DFT results

Hf2Ta2CN3 (P-3m1), (11-20) surface, 4.6 Å film | PET-OMat-S (machine-learned potential) | surface energy γ 2.34 J m-2
monoclinic AsBa2OPZn2 (Cm), (010)-oriented surface, 4.0 Å thick film | r2SCAN meta-GGA | surface energy γ 0.83 J m-2
hexagonal ordered V2Ge0.5Si0.5N (P-6m2), (11-20)-oriented surface, 4.4 Å thick film | DFT-LDA (remark: doubtful: it includes the strain energy of another functional's geometry) | surface energy γ 2.39 J m-2
Ta3Ag2 (I4/mmm), (110) surface, 9.5 Å film | r²SCAN+SOC (remark: doubtful: it includes the strain energy of another functional's geometry) | surface energy γ 1.99 J m-2
rhombohedral Cu3Si2 (R-3m), (10-11)-oriented surface, 9.3 Å thick film | AM05 (remark: doubtful: it includes the strain energy of another functional's geometry) | surface energy γ 1.59 J m-2
tetragonal BeCdO2 (I-42d), (110)-oriented surface, 6.5 Å thick film | HSE06 hybrid DFT | surface energy γ 0.90 J m-2
tetragonal F3InTl (I4/mmm), (100)-oriented surface, 8.6 Å thick film | r2SCAN meta-GGA | surface energy γ 0.33 J m-2
Cs2Po5 (C2/m), (001) surface, 10.6 Å film | vdW-DF-C09 (remark: doubtful: it includes the strain energy of another functional's geometry) | surface energy γ 0.31 J m-2